When Cu₃CoY₄ in #25 is calculated with r2SCAN meta-GGA, the second-order elastic constant C11 is 86.1 GPa, the second-order elastic constant C12 is 55.2 GPa, the second-order elastic constant C13 is 55.3 GPa, the second-order elastic constant C22 is 104 GPa, the second-order elastic constant C23 is 61.3 GPa and the second-order elastic constant C33 is 89.3 GPa.
When CuMgSi in #129 is calculated with r2SCAN meta-GGA, the magnitude of the Cu quadrupole coupling constant is 1.69 MHz, the highest NQR transition frequency for Cu is 0.847 MHz, the Vzz at the Si nucleus is -1.35 ×10²¹ V/m² and the η of the EFG at Si is 0.00.
When YAu4Al8Si in I4/mmm is calculated with r2SCAN meta-GGA, the N(EF) with SOC is 0.25 per eV per atom.
When C₁₀H₆O₆ in #15 is calculated with r2SCAN+rVV10, the enthalpy of formation is -0.5 eV per atom.
We ran r2SCAN meta-GGA on SnInRhSr in #160 and found that its number of electrons in occupied 4d states per Rh atom is 8.6, its centroid of the occupied Rh 4d PDOS (EF = 0) is -2.07 eV, its number of electrons in occupied 5s states per In atom is 1.3, its centroid of the occupied In 5s PDOS (EF = 0) is -5.68 eV, its number of electrons in occupied 5p states per In atom is 2.3 and its centroid of the occupied In 5p PDOS (EF = 0) is -2.62 eV.
We ran r2SCAN meta-GGA on Ce2NbReN6 in P21/c and found that its average Bader charge of Ce is 2.08 e, its average Bader charge of Nb is 2.38 e, its average Bader charge of Re is 2.27 e and its average Bader charge of N is -1.47 e.
We ran r2SCAN meta-GGA on FeCoNi₄S₈ in #216 and found that its plasma frequency is 2.29 eV, its rms electron group velocity at EF is 2.31 ×10⁵ m/s, its product of electrical resistivity ρ and carrier mean free path λ is 23.4 ×10⁻¹⁶ Ω m² and its degree of transport spin polarisation is -40 %.
We ran r2SCAN+rVV10 on SnBaTe₂ in #123 and found that its enthalpy of formation is -1.1 eV per atom.
When beta-BiFeO3 in Pnma is calculated with GW (G0W0 from r2SCAN), the theoretical lowest direct bandgap is 2.46 eV, the Z_VBM is 0.70 and the CBM quasiparticle weight Z is 0.64.
When Cs2GeSe4 in C2/m is calculated with r2SCAN+rVV10, the enthalpy of formation is -0.9 eV per atom.
We ran HSE06 hybrid DFT on CoAcCsO₄ in #11 and found that its max abs(m) in Co atomic spheres is 3.02 Bohr magnetons and its max abs(m) in O atomic spheres is 0.43 Bohr magnetons.
When Al₃NiZr in #11 is calculated with r2SCAN meta-GGA, the interband contribution to ε2 at 0.5 eV is 41, the interband contribution to ε2 at 0.75 eV is 32, the interband contribution to ε2 at 1 eV is 28, the interband contribution to ε2 at 1.25 eV is 26, the interband contribution to ε2 at 1.5 eV is 27 and the interband contribution to ε2 at 2 eV is 21.